{"compound": "amorphous HfO2 on amorphous InGa3Zn2O8", "system": "O atom (bonded to 1 H at 0.96 Å and 2 Ga at 1.86 to 1.99 Å; bonded to the added H; 3.7 Å into the amorphous InGa3Zn2O8 from the interface) at an O vacancy with added H (charge +3; 4.2 Å into the amorphous InGa3Zn2O8 from the interface) in a stack", "method": "HSE06 ΔSCF", "remark": "atoms' shifts narrowly missed their lab check; one small model of the interface; includes a wider rearrangement of the stack; atoms move off their sites; the passivant doesn't stay bonded at the defect", "ΔEB(O 1s) relative to the same atom in the defect-free system [eV]": 2.77}
{"compound": "hydroxylated α-cristobalite SiO2(101) (single silanols, 4.9 OH/nm²)", "system": "O atom (in C10H24N3O3W; bonded to 2 O) of the adsorbed product of the step O-W(NtBu)2(NMe2)* + O3 → O-W(NtBu)2(NMeCH2-OOOH)* (earlier: W(NtBu)2(NMe2)2 binds at O-H and loses NMe2 as HNMe2), adsorbed at a surface density of 0.61 × 10¹⁴ per cm²", "method": "PBEsol ΔSCF on r2SCAN+rVV10 geometries", "remark": "not checked against measurements; the product may have lower forms; less sure, as electrons probably drifted into a level that the hole pulls down", "core-level O 1s binding-energy shift relative to O bonded to 2 O in gaseous O3 [eV]": -6.39}
{"compound": "amorphous ZrO2 on amorphous Al2O3", "system": "O atom (bonded to 3 Al at 1.76 to 1.90 Å; 2.8 Å from the defect's centre; 2.7 Å into the amorphous Al2O3 from the interface) at an O vacancy (charge +2; 4.2 Å into the amorphous Al2O3 from the interface) in a stack", "method": "PBEsol ΔSCF on HSE06 geometries", "remark": "atoms' shifts narrowly missed their lab check; one small model of the interface; includes a wider rearrangement of the stack; includes this model's interface dipole", "O 1s core-level shift with respect to the mean binding energy in the interior of a-ZrO2 without the defect [eV]": 1.66, "initial-state part of ΔEB(O 1s) w.r.t. the mean EB of interior sites in amorphous ZrO2 with the defect absent [eV]": 0.56, "screening contribution to the O 1s binding-energy shift with respect to the average inside the a-ZrO2 without the defect [eV]": 1.10}
{"compound": "SiO2/Si(001) (model 3)", "system": "O atom (bonded to 2 Si at 1.59 to 1.70 Å with an angle of 151°; 3.8 Å from the defect's centre; 0.2 Å into the Si from the interface) at a Si vacancy (charge +1; spin moment 1 μB; 3.4 Å into the Si from the interface) in a stack", "method": "PBEsol ΔSCF on HSE06 geometries", "remark": "atoms' shifts narrowly missed their lab check; one small model of the interface; the mean of any spin-split line; atoms move off their sites; the defect has rebonded away from its first site; includes this model's interface dipole", "O 1s core-level shift with respect to the mean binding energy in the interior of a-SiO2 without the defect [eV]": -0.30}
{"compound": "amorphous multicomponent oxide with In, Ga and Zn cations in a mole ratio of 3:2:1", "system": "O atom (neighbours In at 2.06 Å (which has 5 O), In at 2.07 Å (6 O), In at 2.14 Å (6 O)), melt-quench model no. 5, without defects", "method": "LAK ΔSCF on r2SCAN geometries", "remark": "not checked against measurements; a learned potential made the glass", "O 1s core-level shift (CLS) from the mean O binding energy in the pristine film [eV]": -0.69}
{"compound": "amorphous Ta2O5 with 4.7 OH per nm²", "system": "O atom (in C2H3O2; bonded to C, and to Ta of the surface) of reacted acetic acid (split into C2H3O2 (on Ta) and H (on O)), coverage 0.79 per nm²", "method": "HSE06 ΔSCF on r2SCAN+rVV10 geometries", "remark": "not checked against measurements; one small patch, and a learned potential made the glass; the surface is metastable, as it has a lower form; other products may be lower", "EB(O 1s) − EB(O 1s, O bonded to C in AcOH gas) [eV]": -1.78}
{"compound": "a-ZrO2 between two TiN(001) contacts (5.2 extra O/nm²)", "system": "O atom (bonded to 3 Zr at 2.14 to 2.18 Å; 2.4 Å from the defect's centre; 3.9 Å into the amorphous ZrO2 from the electrode's outer plane) at an O vacancy (1.9 Å into the amorphous ZrO2 from the electrode's outer plane) in a stack", "method": "LAK ΔSCF on r2SCAN geometries", "remark": "atoms' shifts narrowly missed their lab check; one small model of the interface; a lower structure may be missing", "ΔEB(O 1s) relative to the same atom in the defect-free system [eV]": 0.14}
{"compound": "amorphous Ga-Zn mixed oxide with a molar Ga-to-Zn ratio of 5:1", "system": "O atom (neighbours Ga at 1.83 Å (which has 4 O), Ga at 1.92 Å (4 O), Zn at 1.98 Å (4 O); 2.48 Å from the defect) at an O vacancy holding one H (charge +1; as H on metal; the missing O was bonded to 3 Ga; nearest metals Ga at 1.8 Å, Ga at 2.3 Å, Ga at 3.1 Å, Zn at 3.1 Å and Ga at 3.5 Å)", "method": "LAK ΔSCF on r2SCAN geometries", "remark": "not checked against measurements; a learned potential made the glass; without the cell's charged background, about 0.2 eV higher per unit of positive charge", "O 1s core-level shift (CLS) from the mean O binding energy in the pristine film [eV]": 0.19}
{"compound": "amorphous multicomponent oxide with In, Ga and Zn cations in a mole ratio of 1:2:1", "system": "O atom (neighbours Ga at 1.81 Å (which has 4 O), Ga at 1.86 Å (4 O), In at 2.25 Å (4 O); 2.67 Å from the defect) at an O vacancy holding one H (charge -1; as H on metal; the missing O was bonded to 1 In, 1 Ga and 1 Zn; nearest metals Zn at 1.7 Å, Ga at 1.9 Å, In at 2.6 Å, Ga at 3.0 Å and Ga at 3.4 Å)", "method": "LAK ΔSCF on r2SCAN geometries", "remark": "not checked against measurements; a learned potential made the glass; it may ionize in a larger cell; metals trap two of the electrons, and in HSE06 such forms are almost never as stable as charge +1; without the cell's charged background, about 0.2 eV higher per unit of positive charge", "O 1s core-level shift (CLS) from the mean O binding energy in the pristine film [eV]": -0.14}
{"compound": "amorphous multicomponent oxide with In, Ga and Zn cations in a mole ratio of 2:3:1", "system": "O atom (neighbours Ga at 1.80 Å (which has 4 O), In at 2.09 Å (5 O), In at 2.15 Å (5 O); 3.24 Å from the defect) at an O vacancy (charge +2; the missing O was bonded to 2 Ga and 1 Zn; nearest metals Ga at 1.7 Å, Ga at 2.3 Å, Zn at 2.5 Å, Ga at 3.4 Å and Zn at 3.7 Å)", "method": "LAK ΔSCF on r2SCAN geometries", "remark": "not checked against measurements; a learned potential made the glass; includes a lasting rearrangement of the glass; without the cell's charged background, about 0.2 eV higher per unit of positive charge", "O 1s core-level shift (CLS) from the mean O binding energy in the pristine film [eV]": 0.11}
{"compound": "monoclinic HfO2(001) on amorphous SiO2", "system": "O atom (bonded to 3 Si at 1.77 to 1.88 Å; 2.2 Å from the defect's centre; 2.6 Å into the amorphous SiO2 from the interface) at an O vacancy (charge +2; 4.6 Å into the amorphous SiO2 from the interface) in a stack", "method": "HSE06 ΔSCF", "remark": "atoms' shifts narrowly missed their lab check; one small model of the interface", "ΔEB(O 1s) relative to the same atom in the defect-free system [eV]": 3.17}
{"compound": "amorphous Ga-Zn mixed oxide with a molar Ga-to-Zn ratio of 2:1", "system": "O atom (neighbours Ga at 1.79 Å (which has 4 O), Ga at 1.88 Å (4 O), Ga at 1.98 Å (3 O); 3.05 Å from the defect) at an O vacancy holding one H (charge -1; as H on metal; the missing O was bonded to 3 Ga; nearest metals Ga at 1.5 Å, Ga at 1.7 Å, Ga at 2.1 Å, Zn at 3.6 Å and Ga at 3.6 Å)", "method": "r2SCAN ΔSCF", "remark": "not checked against measurements; a learned potential made the glass; metals trap two of the electrons; without the cell's charged background, about 0.2 eV higher per unit of positive charge", "O 1s core-level shift (CLS) from the mean O binding energy in the pristine film [eV]": -0.14}
{"compound": "clean C54-TiSi2(001)", "system": "O atom (in Cl2MoO; bonded to Mo, and to Si and Ti of the surface) of reacted MoOCl4 (split into Cl2Mo (on Si and Ti), O (on Si and Ti) and 2 × Cl (on Ti)), adsorbed at a surface density of 0.64 × 10¹⁴ per cm²", "method": "PBEsol ΔSCF on r2SCAN+rVV10 geometries", "remark": "not checked against measurements; the thin slab distorts; the surface is metastable, as it has a lower form; other products may be lower", "O 1s binding energy shift relative to O bonded to Mo in gas-phase MoOCl4 (work function of the adsorbate-free surface added) [eV]": -4.82}
{"compound": "HfO2 (monoclinic, (001) orientation) between TiN(111) electrode layers", "system": "O atom (bonded to 3 Hf at 2.05 to 2.11 Å; 2.5 Å from the defect's centre; 3.3 Å into the monoclinic HfO2(001) from the electrode's outer plane) at interstitial O (0.9 Å outside the electrode's outer plane) in a stack", "method": "r2SCAN ΔSCF", "remark": "atoms' shifts narrowly missed their lab check; one small model of the interface", "ΔEB(O 1s) relative to the same atom in the defect-free system [eV]": -0.05}
{"compound": "nitrided SiO2 on Si-lattice-matched strained Si0.75Ge0.25(110)", "system": "O atom (bonded to 2 Si at 1.62 Å with an angle of 128°; 3.1 Å from the defect's centre; 2.1 Å into the amorphous SiO2 from the interface) at an N dangling bond (backed by two Si) with O in place of the N (charge 0; 0.1 Å into the amorphous SiO2 from the interface) in a stack", "method": "PBEsol ΔSCF on HSE06 geometries", "remark": "atoms' shifts narrowly missed their lab check; one small model of the interface", "ΔEB(O 1s) relative to the same atom in the defect-free system [eV]": -0.27, "O 1s core-level shift in the initial-state approximation, with respect to the same atom in the absence of the defect [eV]": -0.36, "ΔEB^final(O 1s), screening term only, vs. the same atom without the defect [eV]": 0.09}
{"compound": "amorphous multicomponent oxide with In, Ga and Zn cations in a mole ratio of 10:1:1", "system": "O atom (of a hydroxyl; neighbours In at 2.16 Å (which has 6 O), In at 2.22 Å (5 O), In at 2.46 Å (6 O); H at 0.970 Å; 0.97 Å from the defect) at interstitial H (charge +1; as a hydroxyl; nearest metals In at 2.5 Å, In at 2.6 Å, In at 2.6 Å, In at 2.8 Å and In at 3.1 Å)", "method": "r2SCAN ΔSCF", "remark": "a learned potential made the glass; includes a lasting rearrangement of the glass; without the cell's charged background, about 0.2 eV higher per unit of positive charge", "O 1s core-level shift (CLS) from the mean O binding energy in the pristine film [eV]": 1.60}
{"compound": "ZrO2/SiO2 on Si(001)", "system": "O atom (bonded to 2 Si at 1.64 to 1.67 Å with an angle of 141°; 3.4 Å from the defect's centre; 1.0 Å into the amorphous SiO2 from the Si/SiO2 interface at the channel's upper face) at a Si dangling bond (backed by three Si) (charge 0; spin moment 1 μB; 0.6 Å into the Si from the Si/SiO2 interface at the channel's upper face) in a stack", "method": "r2SCAN ΔSCF on HSE06 geometries", "remark": "atoms' shifts narrowly missed their lab check; one small model of the interface; the mean of any spin-split line", "O 1s core-level shift relative to the mean binding energy inside the defect-free amorphous SiO2 on the channel's upper face [eV]": -0.67}
{"compound": "amorphous In-Zn mixed oxide with a molar In-to-Zn ratio of 1:5", "system": "O atom (of a hydroxyl; neighbours Zn at 1.91 Å (which has 4 O), Zn at 1.94 Å (4 O), Zn at 2.13 Å (5 O); H at 0.994 Å; 0.99 Å from the defect) at interstitial H (charge -1; as a hydroxyl; nearest metals Zn at 2.0 Å, Zn at 2.3 Å, Zn at 2.5 Å, Zn at 2.5 Å and Zn at 2.8 Å)", "method": "HSE06 ΔSCF on r2SCAN geometries", "remark": "a learned potential made the glass; it may ionize in a larger cell; metals trap two of the electrons, and in HSE06 such forms are almost never as stable as charge +1; without the cell's charged background, about 0.2 eV higher per unit of positive charge", "O 1s core-level shift (CLS) from the mean O binding energy in the pristine film [eV]": 1.00}
{"compound": "clean m-ZrO2(-111)", "system": "O atom (bonded to H and C, and to Zr of the surface; donating an H bond to O) of intact adsorbed CF3COOH, adsorbed at a surface density of 0.75 × 10¹⁴ per cm²", "method": "PBEsol ΔSCF on r2SCAN+rVV10 geometries", "remark": "not checked against measurements; at best metastable, as a reacted form is lower; a bond of the surface opens", "BE(O 1s) − BE(O 1s of O bonded to H and C in gaseous CF3COOH) [eV]": -3.37}
{"compound": "hydroxylated anatase TiO2(001) surface (4.7 terminal OH/nm²)", "system": "O atom (in C6H15O3Ti; bonded to C and Ti, and to Ti of the surface) of the adsorbed product of the step O-Ti(OiPr)3* + H2O → O-Ti(OH)(OiPr)2* + iPrOH (earlier: Ti(OiPr)4 binds at O-H and loses OiPr as iPrOH), adsorbed at a surface density of 0.78 × 10¹⁴ per cm²", "method": "HSE06 ΔSCF on r2SCAN+rVV10 geometries", "remark": "not checked against measurements; the real surface's full reconstruction is left out; the product may have lower forms", "core-electron binding-energy shift of O 1s relative to O bonded to C and Ti in Ti(OiPr)4 vapour [eV]": 0.49}
{"compound": "HfO2 on SiO2/Si(001)", "system": "O atom (bonded to 1 Si at 1.69 Å and 2 Hf at 2.08 to 2.31 Å; 2.5 Å from the defect's centre; 0.2 Å into the amorphous SiO2 from the SiO2/HfO2 interface nearest the channel's upper face) at an O vacancy (charge 0; 2.1 Å into the amorphous SiO2 from the SiO2/HfO2 interface nearest the channel's upper face) in a stack", "method": "PBEsol ΔSCF on HSE06 geometries", "remark": "atoms' shifts narrowly missed their lab check; one small model of the interface", "ΔEB(O 1s) relative to the same atom in the defect-free system [eV]": -0.25, "O 1s core-level shift in the initial-state approximation, with respect to the same atom in the absence of the defect [eV]": -0.05, "ΔEB^final(O 1s), screening term only, vs. the same atom without the defect [eV]": -0.20}
{"compound": "hydroxylated hexagonal La2O3(0001) (10.0 OH/nm²)", "system": "surface O atom (bonded to H and 3 La, and to Zr of the adsorbate; donating an H bond to O; 0.1 Å below the adsorbate-free surface's top heavy atom) beside the adsorbed product of the step O-Zr(NMe2)3* + H2O → O-Zr(NMe2)2(OH)* + HNMe2 (earlier: Zr(NMe2)4 binds at O-H and loses NMe2 as HNMe2), adsorbed at a surface density of 0.83 × 10¹⁴ per cm²", "method": "r2SCAN ΔSCF on r2SCAN+rVV10 geometries", "remark": "its lab check passed, but had no case like this; one of several forms of this termination; the surface is metastable, as it has a lower form; the substrate's O line converged slowly; the product may have lower forms; a little less sure, as it converged slowly", "O 1s chemical shift referenced to the substrate's own O 1s line [eV]": 2.06, "core-hole screening contribution to the O 1s BE shift relative to the substrate signal [eV]": 1.16}
{"compound": "amorphous Si3N4 with 4.3 F and 4.3 NH per nm²", "system": "O atom (bonded to H and C, and to Si of the surface; donating an H bond to N) of intact adsorbed MeOH, coverage 0.86 per nm²", "method": "r2SCAN ΔSCF on r2SCAN+rVV10 geometries", "remark": "not checked against measurements; one small patch, and a learned potential made the glass; the surface is metastable, as it has a lower form", "O 1s core-level shift relative to O bonded to H and C in gas-phase methanol [eV]": -0.19, "initial-state part of the O 1s shift (relative to O bonded to H and C in gaseous MeOH) [eV]": 2.00, "final-state (screening) part of the O 1s shift (relative to O bonded to H and C in gaseous MeOH) [eV]": -2.19}
{"compound": "cubic Y2O3", "space_group": "Ia-3, no. 206", "system": "complex of Hf on the Y site and Hf on the Y site, charge 0, on the Y site with 6 O at 2.25 to 2.33 Å, atom: O with 1 Hf at 2.02 Å and 2 Y at 2.24 to 2.30 Å, 2.0 Å from the defect", "method": "PBEsol ΔSCF on r2SCAN geometries", "remark": "such values missed their lab check", "O 1s BE shift vs. pristine crystal [eV]": -0.19}